Q: What does r²SCAN+U give for Mo12CoMg11O48 (C2, monoclinic)?
A: The atomic volume is 36 Å³/atom.

Q: What does r²SCAN+rVV10 give for BeMgS2 (Pmn21, orthorhombic)?
A: The atomic volume is 16 Å³/atom.